Computed values

- amorphous Te-Ge (41 at.% Ge, balance Te): r2SCAN with HSE06's shift (remark: a learned potential made the glass) refractive index at 1550 nm 4.578